[DFT-r2SCAN] monoclinic WMoS2Se2 (Pm) (remark: doubtful: it includes the strain energy of another functional's geometry): formation energy = -0.80 eV per atom
[DFT-PBE] In6Ga2Te3Se5 (Pm) (remark: doubtful: it includes the strain energy of another functional's geometry): formation energy = -0.43 eV per atom
[DFT-PBE] hexagonal BiTaTe4 (P-6m2) (remark: doubtful: it includes the strain energy of another functional's geometry): formation energy = -0.07 eV per atom
[SevenNet-0 (machine-learned potential)] rhombohedral Cs4GaTaCl12 (R-3m): formation energy = -1.72 eV per atom
[rSCAN] Pb2ZrHfO6 (P4/mmm) (remark: doubtful: it includes the strain energy of another functional's geometry): formation energy = -2.79 eV per atom
[r2SCAN+rVV10] hexagonal HfMoN2 (P-6m2) (remark: doubtful: it includes the strain energy of another functional's geometry): formation energy = -1.09 eV per atom
[DFT-r2SCAN] CoCuAl (F-43m): formation energy = 0.28 eV per atom
[DFT-PBE] α′-FeCo: formation energy = -0.06 eV per atom
[PET-OMAD-S (machine-learned potential)] rhombohedral HfVMoC2 (R3m): formation energy = -0.50 eV per atom
[DFT-PBEsol] tetragonal nickel disilicide (I4/mmm): formation energy = -0.08 eV per atom [measured: NiSi2 (Fm-3m): formation enthalpy = -87 kJ/mol]
[DFT-PBE] tetragonal Pb2ZrSnO6 (I4mm): formation energy = -1.95 eV per atom
[PET-OMat-S (machine-learned potential)] tetragonal TiVMnCo (P4mm): formation energy = -0.30 eV per atom